Computed values

Nb3Te4 in P63/m, no. 176 | r2SCAN+rVV10 | shear modulus 41 GPa | Young's modulus E 102 GPa
Ga3Se2S in C2/m, no. 12 | r2SCAN+rVV10 | shear modulus 16 GPa | Young's modulus E 41 GPa